First-principles data

According to DFT (PBEsol), ordered BaMg$_{1.5}$Cd$_{0.5}$Ge$_{2}$ (C222) has a longitudinal wave velocity of the polycrystalline aggregate of 4.226 km/s, a transverse acoustic velocity v$_{T}$ in polycrystalline form of 2.505 km/s and a Θ$_{D}$ (elastic) of 285.9 K.

At the PET-OMAD-S (machine-learned potential) level, NbAgCu$_{4}$ (F$\bar{4}$3m) shows a longitudinal wave velocity of the polycrystalline aggregate of 5.059 km/s, a transverse acoustic velocity v$_{T}$ in polycrystalline form of 2.632 km/s and a Θ$_{D}$ (elastic) of 372.1 K.

At the DFT (PBEsol) level, TaMo$_{2}$CN$_{2}$ (Cm) shows a longitudinal wave velocity of the polycrystalline aggregate of 7.886 km/s, a transverse acoustic velocity v$_{T}$ in polycrystalline form of 4.671 km/s and a Θ$_{D}$ (elastic) of 709.2 K.

At the r2SCAN meta-GGA level, LuInB$_{2}$O$_{6}$ (R$\bar{3}$) shows a longitudinal wave velocity of the polycrystalline aggregate of 6.516 km/s, a transverse acoustic velocity v$_{T}$ in polycrystalline form of 3.429 km/s and a Θ$_{D}$ (elastic) of 514.3 K.